Calculated properties

| Crystal | Space group | System | Functional | Remark | Result |
|---|---|---|---|---|---|
| Mg3Zn5O8 | P3m1 | +4.5% shear strain between [11-20] and [0001] | PBE | - | hole mass (harmonic mean over directions) 0.906 m_e |
| WMo₃S₂Se₆ | No. 8 | - | GFN1-xTB (tight binding) | doubtful: it relaxed to a cell whose proportions differ from the given one's by over 8% | hole mass (harmonic mean over directions) 0.895 m_e |
| MgSc₆HfO₁₂ | No. 5 | -1% biaxial strain in the (001) plane | PW91 | - | hole mass (harmonic mean over directions) 2.829 m_e |
| HfZrN2Br2 | - | sheet, +1.5% uniaxial strain in its plane, at right angles to a shortest lattice vector | PBEsol | - | hole mass (harmonic mean over directions) 1.552 m_e; energy relative to the unstrained cell 1.699 meV/atom; uniaxial stress, positive in tension 2.024 N/m |
| MgSnO₂ | No. 99 | - | r2SCAN+D3(BJ) | doubtful | hole mass (harmonic mean over directions) 1.620 m_e |
| GaBN₂ | No. 187 | - | rev-vdW-DF2 | doubtful | hole mass (harmonic mean over directions) 0.516 m_e |
| Ba3ZrSn2O9 | P4/mmm | - | r²SCAN | - | hole mass (harmonic mean over directions) 1.818 m_e |
| Ga2AlN3 | P3m1 | -1% biaxial strain in the (0001) plane | PBEsol | - | hole mass (harmonic mean over directions) 0.604 m_e; energy relative to the unstrained cell 3.198 meV/atom; mean in-plane stress, positive in tension -4.557 GPa |
| Cd₂ZnSeTe₂ | No. 156 | +1.5% biaxial strain in the (0001) plane, other dimensions held | PBEsol | - | hole mass (harmonic mean over directions) 0.134 m_e; energy relative to the unstrained cell 3.887 meV/atom; mean in-plane stress, positive in tension 1.519 GPa |
| CsLiSnN₂ | No. 115 | +1% biaxial strain in the (001) plane, other dimensions held | r²SCAN | doubtful | hole mass (harmonic mean over directions) 1.607 m_e |
| In₃Al₂GaSe₄Te₂ | - | ultrathin sheet, +0.75% uniaxial strain along a shortest lattice vector | PBE+D4 | - | hole mass (harmonic mean over directions) 0.282 m_e |
| Ga₄SeS₃ | No. 156 | +1.5% biaxial strain in the (0001) plane, other dimensions held | PBE+D3(BJ) | - | hole mass (harmonic mean over directions) 0.334 m_e; mean in-plane stress, positive in tension 1.854 GPa |
| CdZnGe₄O₁₀ | No. 38 | -2.4% biaxial strain in the (001) plane | PBEsol | doubtful | hole mass (harmonic mean over directions) 1.265 m_e; energy relative to the unstrained cell 7.837 meV/atom |
| Al₃Nb₃N₈ | No. 174 | - | PBE | - | hole mass (harmonic mean over directions) 1.398 m_e |
| GaIn₂BN₄ | No. 8 | at 2 GPa | PBE | - | hole mass (harmonic mean over directions) 0.197 m_e |
| In₂GaP₃ | No. 8 | -1% biaxial strain in the (001) plane | LDA | - | hole mass (harmonic mean over directions) 0.159 m_e; energy relative to the unstrained cell 2.415 meV/atom; mean in-plane stress, positive in tension -1.647 GPa |
| ZnSnO₂ | No. 99 | - | revPBE+D3(BJ) | - | hole mass (harmonic mean over directions) 1.049 m_e |
| In₂TeSe | No. 160 | - | r2SCAN+rVV10 | - | hole mass (harmonic mean over directions) 0.130 m_e |
| LaTaO₄ (lanthanum tantalate) | No. 65 | - | PBEsol | - | hole mass (harmonic mean over directions) 1.300 m_e |
| ZrSSe | No. 156 | - | LDA | - | hole mass (harmonic mean over directions) 0.351 m_e; shear modulus (Hill average) 30.59 GPa; Young's modulus (Hill average) 74.36 GPa; elastic constant C11 136.0 GPa; elastic constant C12 29.01 GPa |
| RbAsF₆ (rubidium hexafluoroarsenate) | No. 148 | -1.6% uniaxial strain along [0001] | PBE | doubtful | hole mass (harmonic mean over directions) 6.957 m_e |
| Ba₂LaAg₅S₆ | No. 12 | -1.2% biaxial strain in the (001) plane | PBEsol | - | hole mass (harmonic mean over directions) 0.735 m_e; energy relative to the unstrained cell 2.287 meV/atom; mean in-plane stress, positive in tension -1.303 GPa |
| SnF₄ (tin(IV) fluoride) | No. 139 | at 2 GPa | MS2 | doubtful | hole mass (harmonic mean over directions) 3.036 m_e |
| Li₃CaMnN₃ | No. 148 | - | r²SCAN | - | hole mass (harmonic mean over directions) 3.228 m_e; largest spin moment on one atom 1.907 μB |